formula, space group, theory, remark, magnetic moment per atom [μB per atom]
Ba5InIr4O18, No. 1, r2SCAN, the magnetic order is undecided, 0.04